First-principles data

Task: estimate the HSE06 (partly with r²SCAN force constants) + T-matrix and Boltzmann transport result for Ge on a lattice site in Si-I (electrically neutral) (remark: the same calculation in r2SCAN missed its lab check).
Answer: lattice thermal conductivity κ_L (300 K, 1e17 defects/cm³) 174 W m⁻¹ K⁻¹, κ_ph (T = 300 K, n_def = 1 × 10¹⁸ cm⁻³) 172 W m⁻¹ K⁻¹, lattice heat conductivity for 1 × 10¹⁹ defects per cubic centimeter at room temperature 157 W m⁻¹ K⁻¹, lattice heat conductivity for 1 × 10²⁰ defects per cubic centimetre at room temperature 107 W m⁻¹ K⁻¹ and phononic thermal conductivity at room temperature with 1 × 10²¹ defects per cubic centimetre 46.7 W m⁻¹ K⁻¹